acetylacetonate release SiI<sub>2</sub>OC(CH<sub>3</sub>)(CHC(CH<sub>3</sub>)(O))* → acac* + SiI<sub>2</sub>* on mixed Co/Si-terminated CoSi(100), acac: acetylacetonate; RPBE//rev-vdW-DF2 (remark: not checked against measurements; an adsorbate has partly split); reaction energy with each species adsorbed separately -0.15 eV
isolated AlN(0001) slab of 3 cation planes built from the P6_3mc wurtzite phase, bare, faces named by its polarization as cut; r2SCAN+rVV10 (remark: not checked against measurements; the film left that phase as it relaxed, and what it became depends on the search); mean bond distance from N to its 3 nearest-neighbor cations at the surface the polarization points away from 1.79 angstrom; mean net atomic charge from Bader analysis for nitrogen bonded to 3 cations on the face at the negative end of the polarisation -2.40 e
β-Ga2O3 (C2/m) with Al on 4.17% of the Ga sites (1.6×10²¹ cm⁻³), periodic array of neutral dopants, site beside 6 O, at the undoped r2SCAN lattice, site symmetry m, no spin-orbit coupling; LAK on r2SCAN geometries (remark: not checked against measurements; another form is close in energy, and other methods may prefer it); valence-band shift ΔE<sub>v</sub> relative to the undoped crystal, aligned at the host cores 0.020 eV; VBM spectral weight 99 %; proportion of the VBM wavefunction residing on Al 0.0 %; CBM energy of the doped crystal relative to the pristine CBM, after alignment at the host cores 0.042 eV; conduction-band-edge spectral weight after doping 100 %; percentage contribution of aluminum to the conduction band minimum (CBM) 1.0 %
Ti–ring bond cleavage on Al-terminated Al<sub>3</sub>Ti(110) (Ti(cyclo[CCHCHCHCH])Cl<sub>3</sub>* → TiCl<sub>3</sub>* + cyclo[CCHCHCHCH]*); r2SCAN+rVV10//rev-vdW-DF2 (remark: the same calculation in rev-vdW-DF2 missed its lab check); barrier height from the adsorbed reactant to the transition state 0.70 eV
non-crystalline Si<sub>3</sub>N<sub>4</sub> with 4.3 surface NH<sub>2</sub> and 4.3 surface NH per square nanometer, reaction N-H* + Hf(MeCp)2Me2 → N-Hf(MeCp)2Me* + CH4 (Hf(MeCp)2Me2 = dimethylbis(methylcyclopentadienyl)hafnium), in-plane cell area 2.33 nm²; ωB97M-V//r2SCAN+rVV10 (remark: not checked against measurements; its edge-sharing tetrahedra may be unusually reactive; one patch of a glass that a learned potential made; the slab has a lower form); ΔE, separated reactants → adsorbed products -2.35 eV; reaction energy between isolated reactants and isolated products -2.13 eV; desorption energy of the gaseous by-product 0.22 eV
monoclinic HfO<sub>2</sub>, Si<sub>Hf</sub>, charge state -2, free-carrier scattering neglected, directionally averaged; PBEsol (partly with r2SCAN force constants) + T-matrix and Boltzmann transport (remark: the same calculation in r2SCAN missed its lab check on dopants that give free carriers; the defect's scattering is probably a little low; the host's anharmonic force constants fit less well than usual); defect concentration giving Δκ<sub>L</sub>/κ<sub>L</sub>,0 = −10% at 300 K 4.9e+19 cm^-3; defect concentration giving Δκ<sub>L</sub>/κ<sub>L</sub>,0 = −50% at 300 K 6.9e+20 cm^-3
gas-phase reaction Ru(Me-amd)2(CO)2 → RuH(Me-amd)(CO)2 + CH3NC(CH3)NCH2, Me-amd: N,N'-dimethylacetamidinate; rev-vdW-DF2//PBE0-D3(BJ) (remark: the same calculation in ωB97M-V missed its lab check on main-group barriers; the saddle lies below the separated products; a bond opens before this saddle, over an unknown barrier); single-step activation enthalpy at 298 K 113.4 kJ/mol
CCHCC adsorbed on the Ru(10-15) surface; optB88-vdW//rev-vdW-DF2 (remark: the same calculation in rev-vdW-DF2 missed its lab check); formation energy (reference species: CH<sub>4</sub>(g), H<sub>2</sub>(g)) 4.40 eV
InGaZnO<sub>4</sub> [P2/m, #10], P<sub>O</sub>, Ga and Zn ordered in rows, charge 0, spin 1/2, on the O site with 2 Ga and 2 Zn at a mean 2.03 Å, about Cs symmetry, nucleus: O with 1 Ga at 1.84 Å and 2 Zn at 1.95 to 1.98 Å, 2.87 Å from the atom with the most spin, mean of 2 alike; PBEsol on HSE06 geometries (remark: this charge is never the stable one); a<sub>iso</sub>(¹⁷O) -45.1 MHz; oxygen-17 anisotropic hyperfine constant b, defined by A∥ = a + 2b -12.7 MHz; ¹⁷O C<sub>Q</sub> 4.63 MHz; integrated spin magnetization in the atom's Voronoi volume 0.083 electrons
CuAu-I GaAlAs<sub>2</sub>, Sb<sub>Ga</sub>, ordered phase of the alloy; HSE06; ZPL energy for electron capture by the +2 charge state 1.01 eV; lattice relaxation energy for electron capture by the +2 charge state 0.22 eV; mean phonon energy E<sub>ph</sub> for capture of an electron by the +2 charge state 29 meV; lower bound on the HR factor for electron capture at charge +2 7.7; classical electron capture barrier ΔE<sub>b</sub> (initial charge +2) 0.70 eV; free-to-bound emission peak (radiative electron capture, initial q = +2) 0.79 eV
polar orthorhombic (Pca21) ZrO2 with Si on 6.25% of the cation sites, stress-free, one quasi-random Zr30Si2O64 cell; PBEsol; direction-averaged clamped-strain static permittivity 27.9; long-axis (a) static dielectric constant, strain-clamped 20.8; κ along b (static, fixed strain) 30.5; low-frequency dielectric constant along [001], the polar axis, at constant strain 32.2
reaction Si(CH3)(N(C(CH3)(NCH(CH3)2))(CH(CH3)2))* → iPr-amd* + SiCH3* on Cu(111), iPr-amd: N,N'-diisopropylacetamidinate; rev-vdW-DF2 (remark: not checked against measurements); reaction energy with each species adsorbed separately 0.25 eV
(101) face of alpha-cristobalite SiO<sub>2</sub> carrying 4.9 hydroxyls per square nanometre as single silanols, C atom (in C4H12N2Sn; bonded to 3 H and N; C-N 1.46 Å; one of 3 alike) of the adsorbed product of the step O-Sn(NMe2)3* + H → O-Sn(NMe2)2* + HNMe2 (earlier: Sn(NMe2)4 binds at O-H and loses NMe2 as HNMe2), θ = 0.61 nm⁻²; PBEsol ΔSCF on r2SCAN+rVV10 geometries (remark: not checked against measurements; the product may have lower forms); C 1s core-electron binding energy shift (ΔCEBE) relative to C attached to 3 H and one N in gaseous Sn(N(CH3)2)4 0.40 eV
4-layer stack of InSe in AbbA BccB CaaC AbbA stacking, stacking read from the bottom up, capitals denote anions, perpendicular displacement field D/ε0, positive from bottom to top, ions clamped, steps taken as upper minus lower vacuum with the bare field's potential drop subtracted; rev-vdW-DF2 (remark: not checked against measurements); step in electrostatic potential at an applied E-field of 2 V nm⁻¹ 5991.4 mV
α-Al2O3 [R-3c], Si on Al's site next to a vacancy of O, charge -2, spin 1/2, about C1 symmetry, nucleus: Al with 5 O at 1.79 to 2.16 Å, 2.33 Å from the atom with the most spin; r2SCAN on HSE06 geometries (remark: the isotropic part lacks core polarization); isotropic component of the aluminum-27 hyperfine interaction 110 MHz; axial part b of the aluminum-27 hyperfine interaction (A∥ = A<sub>iso</sub> + 2b) 6.25 MHz
8-formula-unit SrTiO<sub>3</sub> perovskite supercell with 4 Ba substituted for Sr, one quasi-random cell, (001) film at -1% biaxial strain, space group P42mc, pseudocubic axes a ≤ b; LDA (remark: not checked against measurements; for one orientation of the dopants; the cell is polar, so this may be a frozen ferroelectric's response; omits the quantum motion that keeps real SrTiO3 non-polar; includes local shifts around the defects); P<sub>ionic</sub> from formal oxidation states 16.7 μC/cm²
clean NiO(100), etch step HBr(g) → Br (on 1 Ni) + H (on 1 O) (HBr splitting its H-Br bond, starting over Ni and O), 1.38 nm² slab cell; r2SCAN+rVV10 (remark: no Hubbard U); ZPE correction to the reaction energy (separated reactants → product) 0.14 eV
interstitial O<sub>2</sub> molecule in amorphous In-Ga-Zn oxide (In:Ga:Zn = 4:1:1), site beside a cavity, triplet O<sub>2</sub> when q = 0, metal-bonded through only one O, O–In bond length 2.48 Å; r²SCAN (remark: a learned potential made the glass; not checked against measurements, and a related check on crystals missed; one site in one model; includes a lasting rearrangement of the glass); charge-state transition level (2−/0) under the CBM 0.18 eV; charge-state transition level (−/0) under the CBM 0.35 eV; charge-state transition level (2−/−) under the CBM 0.01 eV
Mo [Im-3m], dissolved Fe; PBEsol on r2SCAN geometries (remark: the same calculation in r2SCAN missed its lab check on differences between solutes); Q<sub>vac</sub> (equilibrium, from the most stable site) 3.99 eV
a-InGaZnO (In:Ga:Zn = 2:3:1), In atom (with a share of the trapped electrons; neighbours O at 2.13, 2.20, 2.21 and 2.32 Å; nearest metal Ga at 2.70 Å; 2.87 Å from the defect) at interstitial H (charge -1; as a hydroxyl; nearest metals Zn at 2.5 Å, Ga at 2.6 Å, In at 2.8 Å, In at 2.9 Å and In at 3.0 Å); HSE06 on r2SCAN geometries (remark: such values missed their lab check, which had only other elements; a learned potential made the glass; metals trap two of the electrons, and in HSE06 such forms are almost never as stable as charge +1; includes a lasting rearrangement of the glass); QCC C_Q for In-115 -247 MHz; quadrupolar asymmetry parameter η<sub>Q</sub> 0.06
fluorinated β-Ga2O3(010), with 11.6 F per nm², reaction Ga* + 3 F* + 2 H(Me2amd)(g) → Ga vacancy + GaF(Me2amd)2(g) + 2 HF(g) (Me2amd = N,N'-dimethylacetamidinate) at a top Ga atom (originally bonded to 3 F and 2 O), 1.37 nm² cell; r2SCAN+rVV10 (remark: this method missed its lab check on which materials etch; the surface is metastable, as it has a lower form); overall energy of reaction per atom etched 4.49 eV
Hf<sub>0.5</sub>Zr<sub>0.5</sub>O<sub>2</sub> with the monoclinic P21/c structure, Sc acceptors on 6.25% of the cation sublattice, O-site vacancies (1.56%) providing charge compensation, coherent with the (001) plane of the polar phase at 0% biaxial strain, in its own most stable orientation, one SQS supercell (Hf<sub>15</sub>Zr<sub>15</sub>Sc<sub>2</sub>O<sub>63</sub>); r2SCAN+rVV10; mean Bader net atomic charge on scandium 2.11 e; mean Bader net atomic charge on hafnium 2.72 e; mean Bader net atomic charge on zirconium 2.68 e; mean Bader net atomic charge on oxygen -1.35 e
the gas-phase dissociative electron attachment e⁻ + ZnMe(SMe) → ZnMe + SMe⁻; CCSD(T)//ωB97X-D3(BJ) (remark: not checked against measurements); thermochemical threshold at 0 K 1.68 eV
zinc-blende InP, Sn<sub>In</sub>; r2SCAN+rVV10 with HSE06 band edges (remark: this method missed its lab check); most positive thermodynamically stable charge state 1 e; minimum stable charge q<sub>min</sub> 0.00 e
zinc-blende GaAs [F-43m], N on As's site next to a vacancy of As, charge -1, C1 symmetry, local vibrational mode: the 3rd highest of 3; RPBE at r2SCAN's lattice; vibrational wavenumber in the harmonic approximation using a cell with 64 sites and a single k point 404 cm^-1
Mg + OAc dissociation channel of the isolated Mg(OAc) molecule; CCSD(T)//ωB97X-D3(BJ) (remark: not checked against measurements); ΔE<sub>diss</sub>(0 K) 3.71 eV
fcc Al(111) under a graphene monolayer, in-plane cell area 111 Å²; r2SCAN + Boltzmann transport (remark: this method missed its lab check); surface diffuseness 1 − p (0 = fully specular) 0.477; dρ/d(1/t) per surface in the thick-film limit 4.52 μΩ cm nm
clean TiN(100) versus amorphous Al<sub>2</sub>O<sub>3</sub> with a surface OH density of 7.2 per nm², initial uptake of MoO2Cl2 after the inhibitor butyltrihydroxysilane (100 Pa; a layer with a one-molecule gap in each cell wherever it stays), partial pressure of the precursor: 10 Pa; transition-state theory on rev-vdW-DF2//r2SCAN+rVV10 (no better than guessing on published processes) (remark: this method missed its lab check on sticking probabilities; first steps on ideal surfaces, not a film's selectivity; one patch of a glass that a learned potential made; the limits are for a further step that takes 1 s or no time; the slab has a lower form; this approach missed its lab check on selectivity; uptake on Al2O3 may be too high; uptake on TiN(100) is rough); log₁₀ of uptake rate on TiN(100) over Al<sub>2</sub>O<sub>3</sub> (lower limit, 250 °C) -8.1; upper bound of the log10 uptake-rate ratio of TiN(100) to Al<sub>2</sub>O<sub>3</sub> at 250 °C -5.1
B≡O3 in place of •Si≡O3 near the {0001} 4H-SiC–SiO<sub>2</sub> interface, d = 4.6 Å into a-SiO<sub>2</sub> from interface 1, 4H-SiC(0001) Si face / a-SiO<sub>2</sub>; HISS (remark: one site in one model; not checked against measurements); passivation reaction energy (negative if exothermic) exchanging atoms with α-rhombohedral B and Si (Fermi level at mid-gap of 4H-SiC) -0.87 eV
gas-phase reaction NbI5 + H2O → NbI4(OH) + HI; CCSD(T)//PBE0-D3(BJ) (remark: not checked against measurements); 298 K reaction enthalpy 2.9 kJ/mol
gas-phase dissociation BH(OMe)2 → BH(OMe) + OCH3; ωB97M-V//ωB97X-D3(BJ) (remark: not checked against measurements); ΔE<sub>diss</sub>(0 K) 5.83 eV
Sr-doped tetragonal (P42/nmc) ZrO<sub>2</sub> with Sr on 3.12% of cation sites and compensating vacancies on 1.56% of O sites, coherent with the (111) plane of the polar phase at 0% biaxial strain, in its own most stable orientation, one SQS supercell (Zr<sub>31</sub>SrO<sub>63</sub>); r²SCAN (remark: not checked against measurements); theoretical bandgap energy (counting any defect levels) 4.5 eV